First-principles data

crystal  symmetry  case  theory  remark  result
LiCaSb  Pnma  (001) surface, ending in Li over Sb, from the bulk band edges  r2SCAN  -  electron affinity χ 1.73 eV
zircon-type ZrSiO4  No. 141  interstitial H (H_i) diffusion, singly positive  HSE06  -  migration barrier height along [0 0 1] 0.39 eV
Ba3(VO)2(PO4)4  P-1  Ba vacancy, site 2i at 0.42 0.79 0.41  r²SCAN with HSE06 band edges  further charges may be stable  (-1/+2) thermodynamic transition level above the valence band edge 1.21 eV; (-1/+2) thermodynamic transition level below the conduction band edge 2.01 eV; (-2/-1) thermodynamic transition level above the valence band edge 1.48 eV; (-2/-1) thermodynamic transition level below the conduction band edge 1.74 eV
(110)-oriented K2NiF4-type C2S surface  -  a half layer of O termination above Ca2SiO2, from the bulk band edges  r2SCAN  -  ionization potential 6.29 eV
Mg3CdSe4  P-43m  (100) surface, ending in half a plane of Mg over 2 Se  r²SCAN+rVV10  -  tensile surface stress τ averaged over in-plane directions -0.2 N/m
zirconium aluminum carbide Zr5Al3C  No. 193  (10-10) slab, Al termination above Zr  r2SCAN  -  vacuum work function 4.59 eV
LiCa2InGe2  Pnma  (100) surface, ending in Li (out of LiCa) over Ca (out of LiCa) and CaIn, from the bulk band edges  r2SCAN  -  electron affinity χ 2.16 eV
magnesium arsenide (Mg3As2)  No. 206  point defect Li_Mg, in the growth that favours it most  r²SCAN with HSE06 band edges  further charges may be stable  midgap formation energy 0.52 eV